Calculations on the (10-10) surface of BaLa2Se3 [P-3m1] (11.3 Å film) with HSE06 (remark: doubtful: it includes the strain energy of another functional's geometry) yield a surface energy of 1.05 J/m².

With HSE06, we obtain for the WSi (101) surface [P4/nmm] (film 11.0 angstroms in thickness) a work function of 4.81 eV.

With PBEsol, we obtain for a Zn-on-Al substitution (next to 7 Al, 6 Fe and 1 La) in LaFe$_5$Al$_7$ [C2] (substitution level 1/14) a substitution energy of 0.66 eV.

Calculations on a Mn-on-Nb substitution in L12 NbRu$_3$ (substitution level 1/8) with LDA (remark: doubtful) yield a net spin moment of the cell of 0.201 μB.

Calculations on a (100) film of Zr2AlSi2 (about 8 Å thick (on the ordered crystal's own axes), with Ga for the outermost Al) with PBEsol+D3(BJ)-ATM yield a work function of 4.17 eV.

Calculations on the (100) surface of MgNiP [P4/nmm] (9.4 Å film) with r²SCAN yield a surface energy of 1.17 J/m².

Calculations on an In-on-Si substitution in SiBiSe$_3$ [R$\bar{3}$] (substitution level 1/6) with LDA (remark: doubtful) yield a net spin moment of the cell of 0.006 μB and a largest spin moment on one atom of 0.001 μB.

Calculations on the (100) surface of Ca3PdZn8 [C2/m] (13.1 Å film) with r²SCAN yield a density of states within about 0.2 eV of the Fermi level of 0.399 states/eV per atom.